{"compound": "4-layer stack of MoSi2N4 in AbBcBbA CaAbAaC AbBcBbA BcCaCcB stacking", "system": "stacking written from the bottom layer up, anion sites capitalized", "method": "r²SCAN+rVV10", "remark": "not checked against measurements", "share of the conduction band minimum on layer 1 from the bottom [%]": 0.00, "share of the conduction band minimum on layer 2 from the bottom [%]": 0.00, "share of the conduction band minimum on layer 3 from the bottom [%]": 0.00, "share of the conduction band minimum on layer 4 from the bottom [%]": 100}
{"compound": "GaSe multilayer (N = 4) with stacking sequence (AbbA)(BaaB)(AbbA)(BaaB)", "system": "stacking written from the bottom layer up, anion sites capitalized", "method": "r²SCAN+rVV10", "remark": "not checked against measurements", "share of the conduction band minimum on layer 1 from the bottom [%]": 19, "share of the conduction band minimum on layer 2 from the bottom [%]": 31, "share of the conduction band minimum on layer 3 from the bottom [%]": 31, "share of the conduction band minimum on layer 4 from the bottom [%]": 19}